{"compound": "orthorhombic WMoGe2Si2", "space_group": "Amm2, No. 38", "method": "DFT (PBEsol)", "mean density of states in a window of roughly ±0.2 eV centred on EF [states/eV per atom]": 0.139}
{"compound": "monoclinic Ca3Ir2Si4", "space_group": "C2/m, No. 12", "method": "SG4", "mean density of states in a window of roughly ±0.4 eV centred on EF [states/eV per atom]": 0.416}